{"compound": "bare W(110)", "system": "reaction Hf(MeCp)2Me(OMe) → C14H19HfO* + H* (by C-H scission; Hf(MeCp)2Me(OMe) = methoxo(methyl)bis(methylcyclopentadienyl)hafnium) at a full inhibitor layer of ethanol (bound by EtOH → C2H5O* + ½ H2; 6.7 per nm²), less one molecule per cell,, 1.48 nm² cell", "method": "rev-vdW-DF2//r²SCAN+rVV10", "remark": "not checked against measurements; a product has no bond to the surface, and might desorb; the reference layer relaxed to a lower form", "reaction energy to the adsorbed products, relative to the separated reactants [eV]": 0.60}